First-principles data

[DFT (r2SCAN)] C15 Fe₂Hf (Fd-3m, No. 227): elastic constant C44 = 110.1 GPa, largest on-site spin moment = 2.464 μB, VRH Poisson's ratio = 0.239, longitudinal sound speed in the polycrystalline material = 5.062 km/s, transverse sound velocity v_t of the polycrystalline aggregate = 2.963 km/s, elastic-constant Debye temperature T_D = 401.2 K
[DFT (PBEsol)] AlGa₇Te₂Se₆ (P3m1, No. 156): m_h* (harmonic average over directions) = 0.241 m0
[hybrid DFT (HSE06)] indium sesquioxide (Cmc2₁, No. 36), +1.5% isotropic strain within the (001) plane: maximum distance from O to its first-shell neighbors = 2.103 Å, out-of-plane strain normal to (001) = -1.135 %
[EAM (force field)] Ni₃Pd₂Co₂ (Imm2, No. 44): volume per atom = 12.3 Å³/atom
[DFT (PBEsol)] Si2CO6 (C2), +0.5% biaxial strain in the (001) plane: maximum distance from C to its first-shell neighbors = 1.390 Å, out-of-plane strain normal to (001) = -0.282 %
[DFT (PBEsol)] ZnCd₂PbSe₄ (Cm, No. 8), +0.8% isotropic strain within the (010) plane: volume per atom = 28.4 Å³/atom
[r2SCAN-L] AuAg2Se2 (C2/m): electronic DOS in a window of about ±0.2 eV centered on the Fermi energy = 0.184 states/eV per atom
[MACE-MPA-0 (machine-learned potential)] InBi₃Se₆ (R-3m, No. 166), 17% unlike-species pairs, R-3m ordering (remark: doubtful: it includes the strain energy of another functional's geometry): ΔE vs. R3m order = -0.043 meV per atom
[OFR2] Ga₃Zn₄AgY₂ (P-4m2, No. 115): calculated energy band gap = 0.00 eV
[MACE-MPA-0 (machine-learned potential)] Au₆MnTi (P4/mmm, No. 123): elastic constant C44 = 37.96 GPa, VRH Poisson's ratio = 0.412, longitudinal sound speed in the polycrystalline material = 3.237 km/s, transverse sound velocity v_t of the polycrystalline aggregate = 1.254 km/s, elastic-constant Debye temperature T_D = 162.6 K
[DFT (r2SCAN)] MgCrRh2 (P4/mmm): ΔE_f = -0.30 eV atom⁻¹
[vdW-DF2] Sc4FeSeS2 (P2/m): electronic DOS in a window of about ±0.2 eV centered on the Fermi energy = 0.427 states/eV per atom
[hybrid DFT (HSE06)] TlBiSeTe (P-6m2, No. 187): volume per atom = 32.6 Å³/atom
[DFT (r2SCAN)] Rh₄HfLa₂Ge₃ (P-4m2, No. 115), +2% isotropic strain within the (100) plane: c-axis lattice parameter = 11.08 Å, theoretical density = 9.235 g/cm³, average nearest-neighbor distance ⟨d_NN⟩ = 2.676 Å, smallest first-neighbour distance of hafnium = 2.620 Å, maximum distance from Hf to its first-shell neighbors = 2.666 Å, out-of-plane strain normal to (100) = -2.186 %
[MACE-MPA-0 (machine-learned potential)] InMg₇ (P-6m2, No. 187): K_0 = 37 GPa
[rev-vdW-DF2] Ni₅Fe₂W (I4/mmm, No. 139): net magnetization = 0.68 μB/atom
[MS2] trigonal Se (P3121), +3% uniaxial strain along [11-20] (remark: doubtful): m_h* (harmonic average over directions) = 0.434 m0 [lab value: unstrained Se (trigonal, P3121): hole mass 1.4 m_e (density-of-states)]
[DFT (r2SCAN)] SnMn₃ (P6₃/mmc, No. 194), strained +1.2% in shear between [0001] and [1-100] (remark: doubtful): strain energy per atom = 0.453 meV per atom, shear component of the stress tensor = 0.731 GPa
[PET-OMAD-S (machine-learned potential)] Cs2ZrBr5Cl (I4mm): ΔE_f = -1.86 eV atom⁻¹
[MACE-MPA-0 (machine-learned potential)] CuZrSiP (P4/nmm, No. 129): ΔE_f = -0.73 eV atom⁻¹
[PET-OMat-S (machine-learned potential)] Ag₃Ni₃La₂Sr (P-62m, No. 189): softest optical mode frequency at q = 0 (negative if unstable) = 49.35 cm⁻¹
[HSE06@PBE] sodium selenate (Cmcm, No. 63): calculated energy band gap = 5.50 eV
[MS1] Ni3Fe (I4/mmm), on the lattice of Ni3Al (remark: doubtful: the average over energy may be far from the value at the Fermi level itself, and can even change the other way): electronic DOS in a window of about ±0.2 eV centered on the Fermi energy = 0.721 states/eV per atom
[DFT (r2SCAN)] Ni₅Mn₃ (Cmmm, No. 65), uniaxially strained by -2% along [010]: net magnetization = 1.77 μB/atom